| Compound | Case | Method | Remark | Result |
|---|---|---|---|---|
| interstitial H in amorphous In-Sn-Zn oxide (In:Sn:Zn = 4:1:1) | Fermi level at the conduction band minimum, against ½H2 | HSE06 (relaxed in HSE06) | a learned potential made the glass; not checked against measurements | standard deviation over samples of the formation energy at the most stable site (charge +1) 0.13 eV; standard deviation over samples of the formation energy at the most stable site (charge -1, counting only the hydride at -1) 0.19 eV |
| interstitial H in a non-crystalline In-Si-Zn mixed oxide (In:Si:Zn = 3:1:2 by moles of metal) | Fermi level at the conduction band minimum, against ½H2 | HSE06 | a learned potential made the glass; not checked against measurements | standard deviation over samples of the formation energy at the most stable site (charge +1) 0.11 eV; standard deviation over samples of the formation energy at the most stable site (charge -1, counting only the hydride at -1) 0.24 eV |
| an O vacancy in amorphous In-Ga-Zn oxide (In:Ga:Zn = 2:1:2) | Fermi level at the conduction band minimum, against ½O2 | DD-PBE0 | a learned potential made the glass; not checked against measurements | standard deviation over samples of the formation energy at the most stable site (charge +2) 0.20 eV |